First-principles data

GGA-PBEsol run on MgZnHg2SeTe3 (Pmm2) finished: formation energy = -0.42 eV per atom
HSEsol run on Hf2Sn3S9Se (Cm), sheet, 2 layers finished: theoretical direct gap Eg,dir = 2.054 eV
r²SCAN run on FrSnAs (P6_3mc), (10-10) surface plane, t_film = 7.3 Å finished: surface energy γ = 0.41 J m-2
GGA-PBEsol run on CoNi7 (Fm-3m), Pt substituting for Ni (next to 12 Ni), 1 in 28 finished: density of states N(E) averaged over approximately EF ± 0.4 eV = 1.384 states/eV per atom, spin polarization ratio near the Fermi energy = -71.71 %, total magnetization of the cell = 25.09 μB, maximum site-projected spin moment = 1.840 μB
r²SCAN run on Zn2SnGeP4 (I-4), Cu replacing Zn (site 2 of 2), 6.25% Cu doping finished: a-axis length = 5.534 Å, c lattice constant = 11.04 Å, average nearest-neighbor distance at the 4-coordinate dopant site = 2.294 Å, volume change per atom = -0.506 %
GGA-PBEsol run on SrMgGaGe2 (I-4m2), (100) surface plane, t_film = 4.3 Å finished: density of states N(E) averaged over approximately EF ± 0.2 eV = 0.837 states/eV per atom
HSE06 run on MnAu3 (P63/mmc), (0001) surface, 4.7 Å film (remark: not the ground state) finished: theoretical VBM–CBM gap = 0.00 eV
rev-vdW-DF2 run on CoAg (P3m1) finished: density of states N(E) averaged over approximately EF ± 0.2 eV = 0.622 states/eV per atom, mean magnitude of the group velocity on the Fermi surface = 4.495 10⁵ m/s, spin polarization ratio near the Fermi energy = -51.45 %, maximum site-projected spin moment = 1.729 μB
TM run on YPo (Fm-3m), (10-10) surface, 7.6 Å film (remark: doubtful: it includes the strain energy of another functional's geometry) finished: surface energy γ = 0.77 J m-2
GGA-PBEsol run on SrLa2ZrO6 (R3), Ta replacing Zr, 1 of 4 replaced finished: total magnetization of the cell = 1 μB, maximum site-projected spin moment = 0.261 μB
GGA-PBEsol run on LaZn2GaAl, (100) surface slab, ~10 Å thick ({100} of the parent tetragonal lattice), outermost Al replaced by In finished: work function = 4.01 eV
OFR2 run on TiPdNi4 (F-43m) finished: density of states N(E) averaged over approximately EF ± 0.4 eV = 1.101 states/eV per atom
PET-OMat-S (machine-learned potential) run on CdZn2S3 (P6_3mc), Al replacing Zn (site 2 of 2), 1 of 16 replaced finished: ΔE_sub = -0.08 eV
HISS run on In13Bi3 (Amm2), neutral H interstitial, 32-atom simulation cell finished: density of states N(E) averaged over approximately EF ± 0.4 eV = 0.395 states/eV per atom
LDA run on In4Se3S (Pmm2), Sn substituting for In (site 4 of 4), 1 in 16 (remark: doubtful: the moment doesn't fit the electron count, so bands are partly filled on this k-mesh) finished: total magnetization of the cell = 0.554 μB, maximum site-projected spin moment = 0.118 μB
r²SCAN run on FeCo5Ga2 (I4/mmm), Al substituting for Ga, 1 in 8 finished: a-axis length = 4.036 Å, c lattice constant = 11.36 Å, average nearest-neighbor distance at the 8-coordinate dopant site = 2.506 Å, volume change per atom = -0.174 %
r²SCAN run on Cr2CO (Cmcm) (remark: doubtful: the cells may be in different spin or electronic states, so their differences needn't come from the stated change) finished: average volume per atom = 9.6 Å³/atom
HSE12 run on C16 Al2Cu finished: density of states N(E) averaged over approximately EF ± 0.4 eV = 0.269 states/eV per atom
GW (G₀W₀@r²SCAN) run on 2H-BaNiO3, Br replacing O, 5.56% Br doping (remark: doubtful) finished: theoretical maximum gap around the Fermi energy = 0.876 eV
r²SCAN run on Pb8Te, (001) surface slab, roughly 10 angstroms thick finished: density of states N(E) averaged over approximately EF ± 0.2 eV = 0.481 states/eV per atom
HISS+SOC run on ordered In0.75Ga0.25Se (Cm), nanosheet, layer count 2 (remark: doubtful) finished: E_vac − E_CBM = 4.08 eV
TPSS run on NaLiBe2As2 (P-3m1) finished: harmonic mean of the directional hole effective masses = 0.361 m_0
HSE06 run on Ba2CdTeO6 (Fm-3m), (110) surface, 11.8 Å film finished: E_vac − E_CBM = 4.16 eV
r²SCAN+D3(BJ)+SOC run on MoVS3Se (Cm) finished: formation energy = -0.98 eV per atom